Calculated properties

Crystal & System & Functional & Remark & Net s spin on the atom (in its PAW sphere) [electrons] & Net p spin on the atom (in its PAW sphere) [electrons] \\
\hline
amorphous InGaZnO4 of low density (5.24 g/cm³) & O atom (neighbours Ga at 1.85 Å (which has 4 O), In at 2.16 Å (6 O), In at 2.24 Å (6 O), Zn at 2.30 Å (4 O); 2.74 Å from the defect) at interstitial H (charge 0; as H on metal; nearest metals Zn at 1.8 Å, In at 2.7 Å, In at 3.0 Å, Zn at 3.4 Å and Zn at 3.5 Å) & r²SCAN & a learned potential made the glass; this form is never the stable one in HSE06 & 0.002 & 0.059 \\